formula, symmetry, case, theory, remark, result
bare (110)-oriented molybdenum surface, -, "C atom (bonded to H and 2 C, and to Mo of the surface; one of 2 alike) of intact adsorbed MgCp2, at a coverage of 0.89/nm²", r2SCAN on r2SCAN+rVV10 geometries, "partly dissociated, with a bond stretched by over 18%", "C Bader charge (ground state) -0.30 e; C Bader charge (core-hole state, incl. hole charge) -1.25 e; core-hole-induced increase in the adsorbate's Bader electron count (overestimates CT) 0.80; range of initial-state C 1s core-level shifts among like atoms (max − min) 0.14 eV"
amorphous In-Ga oxide (In:Ga = 1:1), -, "Ga atom (bonded to 4 O; 3.15 Å from the defect) at interstitial H (charge -1; as a hydroxyl; nearest metals In at 2.4 Å, Ga at 2.4 Å, Ga at 2.5 Å, Ga at 2.8 Å and Ga at 3.1 Å)", r2SCAN meta-GGA, "not checked against measurements; a learned potential made the glass; it may ionize in a larger cell; metals trap two of the electrons, and in HSE06 such forms are almost never as stable as charge +1; without the cell's charged background, about 0.2 eV higher per unit of positive charge; with the core hole its sign may differ", "Ga 1s binding energy shift without final-state effects, relative to the Ga average in the defect-free film 0.47 eV; Ga 1s BE shift (initial state only, same atom, defective minus pristine) -0.12 eV"
"OH/H-terminated Ge(100)-(2×1) (one of each per dimer, all OH on the same side of the dimer row)", -, "band of the bend of GeH bonded to three Ge (6 modes per cell) at the reacting site before the step O-H* + HfCl4 → O-HfCl3* + HCl, 1.3 nm² per periodic cell", rev-vdW-DF2, not checked against measurements, infrared intensity per cell for polarization perpendicular to the surface 2.6 km/mol
pristine (-111) facet of m-HfO2, -, "surface Hf atom (bonded to 6 O, and to 2 F of the adsorbate; 0.8 Å below the adsorbate-free surface's top heavy atom) beside the adsorbed product of the step WF5* → WF4* + F* (earlier: WF6 dissociates at its bond to F), at a coverage of 0.76/nm²", r2SCAN+rVV10, the product may have lower forms, length of the shortest hafnium–oxygen bond 2.08 Å; largest bond length d(Hf–O) 2.33 Å; min. Hf-F bond length (F in adsorbate) 2.17 Å; d_max(Hf–F) to the adsorbate 2.53 Å
diffusion of O along the boundary of a Σ7 (321)[-111] symmetric tilt bicrystal of fcc Cu, -, -, RPBE, the same calculation in r2SCAN missed its lab check, sum of migration energy along [-111] and any defect formation energy 0.49 eV; sum of migration energy along [1-45] and any defect formation energy 0.49 eV; activation energy in the easiest direction minus the bulk value 0.03 eV; activation energy of the triple product sδD_gb minus that of bulk diffusion (easiest direction) -0.75 eV
bare a-Al2O3, -, "surface O atom (bonded to 2 Al, and to In of the adsorbate; 0.2 Å below the adsorbate-free surface's top heavy atom) beside reacted InMe3 (split into C2H6In (on O) and CH3 (on Al)), at a coverage of 0.90/nm²", HSE06 ΔSCF on r2SCAN+rVV10 geometries, "its lab check passed, but had no case like this; one small patch, and a learned potential made the glass; other products may be lower", binding energy E_b of the oxygen 1s level with respect to the vacuum level of the surface without adsorbates (calibrated to one measured line) 536.43 eV; O 1s core-level shift with respect to the substrate line -0.40 eV
reaction AlH3(N(CH3)3)* → AlH3* + N(CH3)3* on Al/Cu-terminated θ-CuAl2(101), -, -, r2SCAN+rVV10//rev-vdW-DF2, "the same calculation in rev-vdW-DF2 missed its lab check; a bond is so stretched that an adsorbate may be little more than its pieces; the barrier may be far too high, as the path may not begin at the reactant's lowest pose; it probably has a faster way to split", activation energy (E_a) relative to the adsorbed reactant state 0.80 eV
α-cristobalite SiO2(101) with 4.9 single silanols per nm², -, "band of the skeletal bend at Si bonded to four O (mixed with the Si-O stretch of O bonded to C and Si; torsion of OH bonded to Si; one mode per cell) at the reacting site after the step O-H* + Si(nPr)(OMe)3 → O-Si(OMe)3* + C3H8, 1.6 nm² cell", r2SCAN+rVV10, the product may have lower forms, share of the assigned vibration in the band 24 %
a Ge vacancy near the interface of SiO2 on Si0.75Ge0.25(001) strained to Si, -, "4.7 Å into the Si0.75Ge0.25 from interface 2, at a site bonded to 1 Ge + 3 Si", HISS, one site in one model; a nearby site is lower; a lower state of another sort isn't counted; the defect moves or rebonds away from this site; not converged with the cell's size; the same calculation in HSE06 missed its lab check, "spacing of the (q/q−1) and (q+1/q) charge transition levels, U_eff = ε(q/q−1) − ε(q+1/q), at q = 0 0.19 eV; spacing of the (q/q−1) and (q+1/q) charge transition levels, U_eff = ε(q/q−1) − ε(q+1/q), at q = -1 0.77 eV"
"amorphous multicomponent oxide with In, Ga and Zn cations in a mole ratio of 1:1:2", -, "O atom (neighbours Ga at 1.78 Å (which has 4 O), In at 2.05 Å (5 O), Zn at 2.10 Å (5 O)), pristine, quenched model 5, 1 eV broadening, energies calibrated against the measured ZnO peak", r2SCAN with half a core hole, such values missed their lab check; a learned potential made the glass, O K-edge XAS peak position (5th of 6 peaks) 542.0 eV; O K-edge XAS peak position (6th of 6 peaks) 545.8 eV
bare (100)-oriented TiN surface, -, "ordered monolayer of the alcohol C18H38O (R-OH → RO* + ½ H2, R = octadecyl), molecular coverage 4.48 nm⁻², 2 per periodic cell", r2SCAN+rVV10 on rev-vdW-DF2 geometries, not checked against measurements, "average reaction energy per adsorbate (uncoated surface and gas as reference, negative = favourable) -2.94 eV; substrate workfunction (WF) before SAM deposition 2.78 eV"
tetragonal HfO4Si, No. 141, "P–N complex (P_{Si}–N_{O}), charge +1, spin 1/2, about Cs symmetry, nucleus: O with 1 P at 1.54 Å and 2 Hf at 2.18 to 2.42 Å, 2.42 Å from the atom with the most spin", HSE06 hybrid DFT, -, Fermi contact hyperfine coupling a_iso of ¹⁷O 0.40 MHz; anisotropic ¹⁷O hyperfine coupling constant b (A∥ = a + 2b) -3.57 MHz; ¹⁷O quadrupolar coupling constant C_Q -5.40 MHz; EFG asymmetry parameter η 0.14; N↑ − N↓ in the atom's Voronoi cell 0.018 electrons; p contribution to the site's PAW-sphere spin magnetisation 0.017 electrons
(2×1)-reconstructed Si0.5Ge0.5(100) surface with each dimer atom terminated by one hydrogen atom, -, "etch step (*Ge)(*Si)(*SiH)GeH + H2O(g) → (*Si)(*SiH)GeH(OH) + *GeH (H2O breaking the Ge-Ge back bond), reacting Ge (pre-reaction bonds Ge–H 1.54, Ge–Si 2.40/2.46, Ge–Ge 2.44 Å), 2.44 Å bond broken, 1.22 nm² slab cell", HSE06-D3(BJ)//r2SCAN+rVV10 with a ωB97M-V cluster correction, not checked against measurements; one random arrangement of the alloy, adsorption energy E_ads before reaction (negative = exothermic) -0.25 eV; reaction energy ΔE_r (product relative to isolated reactants) 0.86 eV
shorted capacitor of polar (Pca21) Hf0.5Zr0.5O2 (001) on Ti-ended TiN(111) and under Nb-ended NbN(111), -, "8 cation planes thick, ordered alloy, rock-salt TiN and rock-salt NbN strained to fit the film, abrupt single-domain model, polarization counted from cubic fluorite", PBEsol on r2SCAN+rVV10 geometries, not checked against measurements; an electrode reconstructed, areal energy difference ΔE/A (polarised up minus polarised down) -0.37 J/m²
AlN, P63mc, "interstitial Ni at the threading screw (c-type) dislocation, Burgers vector [0001], line along [0001], lowest core structure found, one defect per 10.0 Å of line", r2SCAN meta-GGA, -, "distance between Ni and its closest neighboring atom at the core, charge 0 1.92 Å; Löwdin charge on Ni at the dislocation core in charge state 0 0.79 e; distance of the lowest-energy site from the dislocation core centre, charge state 0 0.5 Å; excess Voronoi volume, in the undecorated dislocation core, of the lowest-energy site for defect charge 0 9.7 %"
"InGaZnO4 (amorphous, low density, 4.75 g/cm³)", -, "Zn atom (bonded to 3 O; to 5 O without the defect; 2.56 Å from the defect) at an O vacancy holding two H (charge 0; as two H on metals; the missing O was bonded to 2 In, 1 Ga and 1 Zn; nearest metals In at 2.0 Å, Ga at 2.3 Å, Zn at 2.6 Å, In at 2.6 Å and Zn at 3.5 Å)", r2SCAN meta-GGA, not checked against measurements; a learned potential made the glass; includes a lasting rearrangement of the glass; with the core hole its sign may differ, "Zn 1s binding energy shift without final-state effects, relative to the Zn average in the defect-free film 0.87 eV; Zn 1s BE shift (initial state only, same atom, defective minus pristine) 0.82 eV"
lone Al adatom on stepped Ir(111) at the B step (triangular microfacet), -, -, transition-state theory on PBEsol with r2SCAN+rVV10's prefactor, the same calculation in r2SCAN+rVV10 missed its lab check on barriers, step-edge diffusion hop rate per path along the lower side of the step at 25 °C 1.6e+07 s⁻¹; step-edge diffusion hop rate per path along the lower side of the step at 100 °C 1.8e+08 s⁻¹; step-edge diffusion hop rate per path along the lower side of the step at 250 °C 2.9e+09 s⁻¹; step-edge diffusion hop rate per path along the lower side of the step at 400 °C 1.3e+10 s⁻¹
ordered Hf0.5Zr0.5O2, No. 7, "W–F complex (W_{Hf}–F_{O}), polar orthorhombic phase, Hf and Zr in alternate (001) planes, charge 0, spin 3/2, on the O site with 2 Hf and 1 Zr at a mean 2.11 Å, about C1 symmetry, nucleus: F with 1 W at 2.20 Å, 1 Zr at 2.28 Å, 1 Hf at 2.32 Å and 1 O at 2.52 Å, part of the defect, 2.2 Å from the atom with the most spin", r2SCAN on HSE06 geometries, -, N↑ − N↓ in the atom's Voronoi cell 0.074 electrons
isolated W adatom on Al(111) whose top layer contains Mn at a fraction of 1/4, -, -, DFT (PBEsol), "the adatom is metastable, as it's lower once it enters or rearranges the surface; the adatom is partly embedded, or the surface buckles under it; the added element's arrangement is assumed", energy change when the adatom swaps with a surface atom -0.928 eV
"α-AlF3(01-12), 5c site", -, "ligand transfer F* + HI → I* + HF, which hands I to a top Al atom (originally bonded to 5 F), 1.92 nm² slab cell", rev-vdW-DF2//r2SCAN+rVV10, not checked against measurements, E_ads before reaction (negative = bound) -0.70 eV; ΔE (separated reactants → separated products) 0.54 eV
GaN, -, "In–F complex (In_{Ga}–F_{N}), charge +1, spin 1/2, about Cs symmetry, nucleus: Ga with 3 N at 1.90 to 1.91 Å and 1 F at 2.10 Å, 3.33 Å from the atom with the most spin, mean of 2 alike", r2SCAN on HSE06 geometries, this charge is never the stable one, ⁶⁹Ga quadrupole coupling constant 75.9 MHz; N↑ − N↓ in the atom's Voronoi cell 0.041 electrons
reaction W(C6H6)2* + O* → W(C6H6)* + cyclo[CH(O)CHCHCHCHCH]* on W(110), -, -, r2SCAN+rVV10//rev-vdW-DF2, "the same calculation in rev-vdW-DF2 missed its lab check; only an estimate, as no saddle converged", "E_TS − E_IS, with the reactants adsorbed separately as the initial state 1.53 eV"
β-CSi, -, "Mo atom occupying a Si lattice site (Mo_{Si}), total magnetic moment 1 μB for q = +1 and 2 μB for q = 0", HISS, such values missed their lab check, vertical emission energy for recombination of a conduction band electron with the defect in charge state +1 1.00 eV; optical ionization energy (vertical) for electron detrapping from charge 0 1.73 eV; vertical emission energy for radiative hole capture at charge state 0 1.03 eV; vertical photoionisation energy for hole release from charge state +1 1.76 eV
"amorphous multicomponent oxide with In, Ga and Zn cations in a mole ratio of 2:3:1", -, "Ga atom (bonded to 4 O at 1.85 to 1.87 Å), defect-free, melt-quenched sample 3", HSE06 on r2SCAN geometries, such values missed their lab check; a learned potential made the glass, gallium-71 quadrupolar coupling C_Q 25.9 MHz